optB86b-vdW run on FeCoB2 (iron cobalt boride) [Amm2, #38], +3% biaxial strain in the (100) plane, other dimensions held finished: calculated energy gap = 0.00 eV
BLYP+D3 run on Na2MgSnS4 (sodium magnesium tin sulfide) [I-42m, #121] (remark: doubtful) finished: harmonic average of the effective mass of holes over crystal directions = 1.143 m0
DFT-HSE06 run on Pt2CuZn [I4/mmm] finished: calculated energy gap = 0.00 eV
DFT-r2SCAN run on CrCu2ZnN (chromium copper zinc nitride) [P4/mmm, #123], -1.5% biaxial strain in the (001) plane (remark: doubtful) finished: volume = 11.7 Å³ per atom
PET-OMat-S (machine-learned potential) run on GeBi2Se4 [R-3m, #166] finished: volume = 26.5 Å³ per atom
DFT-r2SCAN run on Co-Sn compound Co13Sn3 [Pm-3m, #221] finished: volume = 12.6 Å³ per atom
BEEF-vdW run on Ca2Y4Au4ZnAgIn6 [Imm2, #44] finished: density of states N(E) averaged over approximately E_F ± 0.4 eV = 0.411 states/eV per atom
MACE-MPA-0 (machine-learned potential) run on Mn4Ni3Al [Immm] (remark: doubtful: it relaxed to a cell whose proportions differ from the given one's by over 8%) finished: formation energy from the elements = -0.17 eV atom⁻¹
DFT-PBEsol run on GdNi2P2 (gadolinium nickel phosphide) [I4/mmm, #139], +1.6% uniaxial strain along [100] finished: calculated energy gap = 0.00 eV
DFT-HSE06 run on ScAg2InS4 (scandium silver indium sulfide) [P2/m, #10], on the lattice of ScAg2BiS4 finished: optical absorption threshold at 10 per micron = 2.883 eV, reflectance at 589 nm = 24.70 %, refractive index n (λ = 589 nm) = 2.970, k at 589 nm = 0.124, refractive index n (λ = 193 nm) = 1.776, k at 193 nm = 1.946
SevenNet-l3i5 (machine-learned potential) run on LiSbF6 [Fm-3m, #225] finished: formation energy from the elements = -2.58 eV atom⁻¹
DFT-HSE06 run on BaIrO2 (barium iridium oxide) [Cmcm, #63], +2% biaxial strain in the (010) plane finished: volume = 17.6 Å³ per atom